Calculated properties

InTi2N2 (space group P4/nmm) | DFT-r2SCAN | ρ: 5.99 g/cc | cohesive energy (E_coh): 5.69 eV/atom | D(EF): 0.423 per eV per atom
TiW7 (space group P4/mmm), (312) surface | DFT-r2SCAN | work function: 4.18 eV
baddeleyite-type titanium dioxide | DFT-r2SCAN | ρ: 4.57 g/cc | energy above the convex hull of competing phases: 41 meV per atom | cohesive energy (E_coh): 6.74 eV/atom [experiment: density = 4.72 g/cm³ (akaogiite); TiO2 (rutile, P42/mnm): cohesive energy = 6.63 eV per atom]
SmY3Ti4O14 (space group R-3m) | r2SCANh | average volume per atom: 11.7 Å³/atom
ThCoGe2 (space group Cmcm) | DFT-r2SCAN | bulk modulus K: 132 GPa
Y6Ge4SiTe (space group Pmmn) | DFT-r2SCAN | G: 48 GPa | tensile modulus: 118 GPa
Ba2MoO4 (space group I4/mmm), (001) surface | r2SCAN+rVV10 | surface formation energy: 0.68 J/m²
AcZrO2N (space group Pna2_1) | DFT-r2SCAN | G: 89 GPa | tensile modulus: 228 GPa
ordered Mg0.5Zn0.5O (space group I-42d), (102) surface | DFT-r2SCAN | surface formation energy: 1.35 J/m²
KSc11Se16 (space group R-3m) | DFT-r2SCAN | net magnetization: 0.00 μ_B/atom
Y7Bi3O10Cl10 (space group Pm), F_O | the study of a defect in HSE06 (on r2SCAN's structures) | EC − ED of the dopant (HSE06): 0.39 eV | deepest defect transition level measured from the nearer of the VBM and CBM (HSE06): 0.39 eV
K2PbSnBr2Cl4 (space group P2_1/c) | r2SCAN+rVV10 | bulk modulus K: 21 GPa
Ca5Bi2I4 (space group P2/m), interstitial H | the study of a defect (r2SCAN+rVV10, against HSE06's band edges) | defect formation energy E_f (EF at midgap, most favorable chemical potentials): 0.47 eV | ΔE_form(H_i, q = +1) at the VBM: 1.06 eV
NaIrSi2 (space group Cmcm) | DFT-r2SCAN | average volume per atom: 17.8 Å³/atom
Hg2Zn2Sn3GeP8 (space group P-4) | DD-r2SCANH with spin-orbit coupling | computed energy band gap: 1.17 eV
Si5O(AsO4)6 (space group R-3) | DFT-r2SCAN | net magnetization: 0.00 μ_B/atom